First-principles data

When an ordered monolayer of the sulfonic acid C18H38O3S (R-SO3H → RSO3* + H*, R = octadecyl, H* on a surface anion) on bare rutile GeO2(110) (3.74 molecules per nm², 2 per cell) is calculated with rev-vdW-DF2 (remark: this kind of calculation missed its lab check; sensitive to the slab's thickness; such changes were mostly too negative), the change in work function on coating (the step in the vacuum level, with no band bending) is -1.24 eV. We ran rev-vdW-DF2 on the reaction CH2CHNCCH2* → CH2CNCCH2* + H* on Co/Si-terminated CoSi2(110) (remark: not checked against measurements; the surface itself rearranges) and found that its reaction energy (each species adsorbed separately) is 0.15 eV. We ran HSE06 on r2SCAN+rVV10 geometries on monoclinic (P21/c) Hf0.5Zr0.5O2 with Sr on 6.25% of the cation sites and compensating vacancies on 3.12% of the O sites (clamped to the polar phase's (111) plane at +2% biaxial strain, in its own lowest orientation, one quasi-random Hf15Zr15Sr2O62 cell) (remark: not checked against measurements) and found that its highest filled level relative to the polar Pca21 film's (aligned at the anions) is -0.16 eV and its lowest empty level relative to the polar Pca21 film's (aligned at the anions) is 0.01 eV. We ran r2SCAN on HSE06 geometries on a Zn substitutional on Al paired with a Hf substitutional on Al in α-Al2O3 (charge -1, spin 1/2, about C1 symmetry, nucleus: Al with 6 O at 1.85 to 2.00 Å, 3.52 Å from the atom with the most spin) and found that its quadrupole coupling eQVzz/h of ²⁷Al is -5.06 MHz and its net spin on the atom (in its Voronoi cell) is 0.005 electrons. When the bond-breaking step H2O* → OH* + hydrogen adatom on molybdenum (321) with a preadsorbed CH2CHCH2 density of 2.7 nm⁻² (simulation cell of 1.11 nm² in the surface plane) is calculated with RPBE//rev-vdW-DF2 (remark: any barrier to entering the layer is left out), the energy of the transition state relative to the gas-phase reactant is 0.35 eV. When SiHCl3* → SiHCl2* + Cl* on Si-terminated C54-TiSi2(111) with 13.2 F/nm² preadsorbed (simulation cell of 1.36 nm² in the surface plane) is calculated with harmonic transition-state theory on RPBE//rev-vdW-DF2 (remark: the surface itself rearranges; the layer rearranges into a lower form than its reference; counts from the reactant's rearranged layer; the search may have missed a lower arrangement of the layer; may include a further rebuilding of the surface; the layer is metastable; may be too fast, as any rise to the separated fragments isn't counted; further bonds break past the saddle; the reactant is unbound in this method, so this means little), the log10 of the forward rate constant in s⁻¹ (200 °C) is -21.1, the log10 of the forward rate constant in s⁻¹ (300 °C) is -15.4 and the log10 of the forward rate constant in s⁻¹ (400 °C) is -11.3. We ran r2SCAN+rVV10 on the etch step (*O)3SiF + CF2(g) → (*O)2SiF-CF2-*O (CF2 inserting into the Si-O back bond) on OH-terminated amorphous SiO2 (4.1 OH nm⁻²) (initial Si coordination: F at 1.58, O at 1.60, O at 1.61, O at 1.63 Å, bond broken: 1.60 Å, lateral cell area 1.45 nm²) (remark: one patch of a glass that a learned potential made; one site of one small amorphous model; the reference surface relaxed to a lower form; the surface is metastable, as it has a lower form) and found that its highest occupied level of the slab (before the step, relative to vacuum) is -8.31 eV, its lowest unoccupied level of the slab (before the step, relative to vacuum) is -2.08 eV and its change in the cell's outward dipole (at the transition state, from the surface before the step) is 0.30 e Å. We ran rev-vdW-DF2 on Ti_Nb in NbSi2(10-12) (Si-terminated, site depth 0.7 Å) and found that its distance from Ti to the nearest Nb is 3.23 Å. When a Na substitutional on Mg paired with a N substitutional on O in MgO (charge +4, Cs symmetry, local vibrational mode: the highest of 3) is calculated with DFT (r2SCAN) (remark: its lab check passed, but had no case like this), the harmonic wavenumber is 956 cm-1 and the harmonic wavenumber (¹⁵N in place of ¹⁴N at the defect's N) is 934 cm-1. We ran PBEsol ΔSCF on r2SCAN geometries on Ag on Cd's site next to interstitial H in zinc-blende CdTe (F-43m) (charge 0, atom: Ag with 1 H at 2.06 Å and 3 Te at 2.72 Å, part of the defect) (remark: such values missed their lab check, which had only other elements) and found that its core-level Ag 3d binding-energy shift (relative to Ag on Cd's site at charge -1) is 0.73 eV. We ran r2SCAN+rVV10 on SiF4 on the bare Y2O3(111) surface, bixbyite structure (associative (non-dissociative) adsorption at 0.52 nm⁻²) (remark: at best metastable, as a reacted form is lower in r2SCAN+rVV10) and found that its shortest bond from adsorbate F to surface Y is 2.28 Å, its shortest bond from adsorbate Si to surface O is 1.66 Å and its largest change in Si-F bond length on adsorption is 0.196 Å. We ran r2SCAN+rVV10 on the reaction NH3 → NH2* + H* (dissociative adsorption) on bare wurtzite ZnO(10-10) (periodic cell with a 1.34 nm² cross section) and found that its zero-point correction to the activation barrier (from the adsorbed state) is -0.16 eV, its zero-point correction to the transition-state energy (relative to the separated reactants) is -0.04 eV, its zero-point correction to the adsorption energy before reaction is 0.12 eV and its zero-point correction to the reaction energy (from the separated reactants to the product) is 0.04 eV. We ran r2SCAN molecular dynamics on the recoil ejection of F from the surface of a-InGaZnO4 with OH (reconstructed) + 5.2 HF nm⁻² (outward normal impulse on the fluorine atom, bound to 1 surface zinc atom and recessed 0.69 Å from the highest atom, recoil energy 6.383 eV, one trajectory in a 1.16 nm² cell at 0 K) (remark: the fragment may still share charge with the slab where its flight was stopped; a learned potential made the glass) and found that its force pulling the F back (at 56.75 fs) is 0.82 eV/Å, its force pulling the F back (at 67.25 fs) is 0.55 eV/Å and its force pulling the F back (at 79.25 fs) is 0.28 eV/Å. We ran r2SCAN+rVV10 on Ge dangling bond back-bonded to two Ge and one O near the GeO2/Ge(001) interface (0.9 Å into the Ge from interface 1, total charge 0, reaction: Ge• + HF → Ge-F + H) (remark: one path at one site in one model; an end point may not be fully relaxed; the path dips below its start; not checked against measurements) and found that its energy of the initial state relative to the neutral dangling bond alone and HF in the gas is -0.32 eV. We ran PBEsol on r2SCAN geometries on an interstitial Sc atom in organosilicate glass (SiCOH) with one methyl per three Si atoms (charge state 0, averaged over the lowest-energy site in each cell) (remark: not checked against measurements; the glass is a bond-switching model) and found that its solution energy (against bulk Sc) is 1.06 eV and its solution energy (against a free Sc atom) is -3.47 eV. When a Zn atom (neighbours O at 1.90, 1.99, 2.03 and 2.06 Å; nearest metal Zn at 2.68 Å; 2.35 Å from the defect) at interstitial H (charge +1; as a hydroxyl; nearest metals Zn at 2.3 Å, Zn at 2.4 Å, In at 2.5 Å, In at 2.7 Å and Zn at 2.9 Å) in amorphous InZnO_x (In/Zn = 1/5) is calculated with LAK ΔSCF on r2SCAN geometries (remark: not checked against measurements; a learned potential made the glass; without the cell's charged background, about 0.2 eV higher per unit of positive charge), the core-level Zn 2p binding-energy shift (relative to its element's mean in the defect-free film) is 0.31 eV. We ran hybrid DFT (HSE06) on a Cd substitutional on Ga in β-Ga2O3 (C2/m, No. 12) (6-fold O-coordinated Ga site, mean distance 2.00 Å, total magnetic moment 2 μB for q = +1 and 1 μB for q = 0) and found that its transition level above valence band (+1/0) is 0.57 eV and its transition level below conduction band (+1/0) is 3.64 eV. We ran PBEsol (partly with r2SCAN force constants) + T-matrix on Ga on C's site in C (Fd-3m) (charge -1) (remark: not checked against measurements) and found that its lowest resonant phonon-scattering frequency (sharp or broad, from the scattering phase shifts) is 8.3 THz. When Ca on Zr's site next to N on O's site in monoclinic ZrO2 (P21/c) (in its lowest form at each charge) is calculated with DD-r2SCAN (remark: the supercell may bias an open shell's anisotropy; not checked against measurements), the lowest principal value of the elastic dipole (positive if it expands the crystal) (charge +2, Fermi level at the valence band top) is 7.2 eV, the middle principal value of the elastic dipole (positive if it expands the crystal) (charge +2, Fermi level at the valence band top) is 16.6 eV and the highest principal value of the elastic dipole (positive if it expands the crystal) (charge +2, Fermi level at the valence band top) is 21.8 eV. We ran binary-encounter-Bethe (BEB) theory on G0W0 levels//ωB97X-D3(BJ) on gaseous AlH(NMe3) (name: hydrido(trimethylamine)aluminium) (remark: this method missed its lab check) and found that its peak total electron-impact ionization cross section is 16.2 Å². We ran PBEsol ΔSCF on r2SCAN geometries on Li at an interstitial site paired with a Cd substitutional on Ga in GaN (charge 0, atom: Li with 3 N at 1.95 to 1.97 Å, 5 Ga at 2.35 to 2.39 Å and 1 Cd at 2.40 Å, part of the defect) (remark: such values missed their lab check, which had only other elements) and found that its core-level Li 1s binding-energy shift (relative to Li on Ga's site at charge -2) is 3.20 eV. When the gas-phase abstraction Ir(MeCp)(chd) + F → Ir(cyclo[C(CH2)CHCHCHCH])(chd) + HF (chd: 1,3-cyclohexadiene) is calculated with ωB97X-D3(BJ), the Hirshfeld charge on the Ir in the first product is 0.16 e, the F-H distance (new bond in the second product) is 0.93 Å, the F-H Mayer bond order (new bond in the second product) is 0.97 and the Hirshfeld charge on the F in the second product is -0.22 e. When the reaction 1/2 I2(g) → I(surface) on I/Si(100), coverage 5.1 I nm⁻², adsorbed on the clean p(2×2) buckled-dimer reconstruction (lateral cell area of 1.18 nm²) is calculated with r2SCAN+rVV10 (remark: this method missed its lab check on metals), the mean reaction energy (from zero up to this coverage) is -1.99 eV and the mean reaction energy (from 3.4 per nm² up to this coverage) is -1.88 eV. We ran LAK with a full core hole on r2SCAN geometries on an O atom (neighbours Ga at 1.84 Å (which has 4 O), Ga at 1.87 Å (4 O), Zn at 1.93 Å (4 O)) in amorphous GaZnO_x (Ga/Zn = 2/1) (quenched sample no. 5, free of defects, convolved with a 1 eV broadening function, energies calibrated on the observed peak of ZnO) (remark: not checked against measurements; a learned potential made the glass) and found that its peak cross-section of the O K-edge absorption (1st of 2 peaks) is 1.05 Mb and its peak cross-section of the O K-edge absorption (2nd of 2 peaks) is 0.87 Mb.